Simulation summary

Within transition-state theory on r2SCAN+rVV10, HfCl4 adsorbed on a full inhibitor layer of acetylacetone (enol) (bound by Hacac → C5H7O2* + ½ H2; 3.3 per nm²) on bare Mo(110) surface (in-plane cell area 1.54 nm², pressure of the gas 10 Pa) (remark: not checked against measurements; with estimated vibrations) is found to have a log10(equilibrium coverage) of the molecularly adsorbed species at 250 °C, as a fraction of sites and with reactions neglected of -8.6. Pentakis(dimethylamido)tantalum adsorbed on a full inhibitor layer of bis(dimethylamino)dimethylsilane (bound by SiMe2(NMe2)2 → SiC4H12N* + C2H6N*; 1.3 per nm²) on bare W(110) surface (in-plane cell area 1.48 nm², pressure of the gas 10 Pa) was studied in transition-state theory on rev-vdW-DF2//r2SCAN+rVV10 (remark: not checked against measurements; with estimated vibrations), where its log10(equilibrium coverage) of the molecularly adsorbed species at 250 °C, as a fraction of sites and with reactions neglected equals -10.7. Tricarbonyl(2,3-dimethylbutadiene)ruthenium adsorbed on a full inhibitor layer of trimethoxy(propyl)silane (bound by Si(nPr)(OMe)3 + H* → SiC5H13O2* + CH4O; 2.8 per nm²), less one molecule per cell, on a-SiO₂ slab with 4.1 surface OH per nm² (in-plane cell area 1.45 nm², pressure of the gas 10 Pa) was studied in transition-state theory on rev-vdW-DF2//r2SCAN+rVV10 (remark: not checked against measurements; one patch of a glass that a learned potential made; the slab has a lower form; with estimated vibrations), where its log10(equilibrium coverage) of the molecularly adsorbed species at 250 °C, as a fraction of sites and with reactions neglected equals -7.1. Within transition-state theory on rev-vdW-DF2//r2SCAN+rVV10, tetrakis(ethylmethylamido)hafnium adsorbed on a full inhibitor layer of acetylacetone (enol) (bound by Hacac → C5H7O2* + ½ H2; 2.5 per nm²), less one molecule per cell, on bare Ru(0001) surface (in-plane cell area 1.57 nm², pressure of the gas 10 Pa) (remark: not checked against measurements; with estimated vibrations) is found to have a log10(equilibrium coverage) of the molecularly adsorbed species at 250 °C, as a fraction of sites and with reactions neglected of -6.7. Mo(CO)6 adsorbed on a full inhibitor layer of butylphosphonic acid (bound by BuPO3H2 + OH* → PC4H10O3* + H2O; 5.4 per nm²) on a-Al₂O₃ slab with 7.2 surface OH per nm² (in-plane cell area 1.11 nm², pressure of the gas 10 Pa) was studied in transition-state theory on ωB97M-V//r2SCAN+rVV10 (remark: not checked against measurements; one patch of a glass that a learned potential made; the reference layer relaxed to a lower form; the slab has a lower form; with estimated vibrations), where its log10(equilibrium coverage) of the molecularly adsorbed species at 250 °C, as a fraction of sites and with reactions neglected equals -8.4. Within transition-state theory on optB88-vdW//r2SCAN+rVV10, BCl3 adsorbed on a-HfO₂ slab with 6.7 surface OH per nm² (in-plane cell area 1.19 nm², pressure of the gas 10 Pa) (remark: not checked against measurements; includes a surface proton's move; one patch of a glass that a learned potential made) is found to have a log10(equilibrium coverage) of the molecularly adsorbed species at 250 °C, as a fraction of sites and with reactions neglected of 0.0. Within transition-state theory on rev-vdW-DF2//r2SCAN+rVV10, Mo(CO)6 adsorbed on a full inhibitor layer of butanoic acid (bound by nPrCOOH + NH2* → C4H7O2* + NH3; 4.3 per nm²) on amorphous Si3N4 with 4.3 NH2 and 4.3 NH per nm² (1.16 nm² cell, gas at 10 Pa) (remark: not checked against measurements; one patch of a glass that a learned potential made; the slab has a lower form; with estimated vibrations) is found to have a log10(equilibrium coverage) of the molecularly adsorbed species at 250 °C, as a fraction of sites and with reactions neglected of -9.6. Within transition-state theory on optB88-vdW//r2SCAN+rVV10, MoO2Cl2 adsorbed on bare Cu(111) surface (in-plane cell area 0.88 nm², pressure of the gas 10 Pa) (remark: not checked against measurements) is found to have a log10(equilibrium coverage) of the molecularly adsorbed species at 250 °C, as a fraction of sites and with reactions neglected of -4.5. Within transition-state theory on r2SCAN+rVV10, tricarbonyl(2,3-dimethylbutadiene)ruthenium adsorbed on a full inhibitor layer of bis(dimethylamino)dimethylsilane (bound by SiMe2(NMe2)2 → SiC4H12N* + C2H6N*; 1.1 per nm²), less one molecule per cell, on TiN (100), bare (in-plane cell area 1.78 nm², pressure of the gas 10 Pa) (remark: not checked against measurements; with estimated vibrations) is found to have a log10(equilibrium coverage) of the molecularly adsorbed species at 250 °C, as a fraction of sites and with reactions neglected of -0.2. Within transition-state theory on rev-vdW-DF2//r2SCAN+rVV10, H2 adsorbed on a full inhibitor layer of acetylacetone (enol) (bound by Hacac + OH* → C5H7O2* + H2O; 2.0 per nm²) on a-TiO₂ slab with 4.1 surface OH per nm² (in-plane cell area 1.46 nm², pressure of the gas 10 Pa) (remark: r2SCAN+rVV10 missed its lab check on layers' densities and losses; one patch of a glass that a learned potential made) is found to have a log10(equilibrium coverage) of the molecularly adsorbed species at 250 °C, as a fraction of sites and with reactions neglected of -7.9.